Simulation summary

At the RPBE//rev-vdW-DF2 level, the reaction Ru(dmpd)* → Ru(CH3C(CH2)CHC(CH2)CH2)* + H* on Ru(10-15) (dmpd: 2,4-dimethylpentadienyl) (remark: this method puts whole depositions too far uphill) shows a reaction energy (each species adsorbed separately) of -0.12 eV.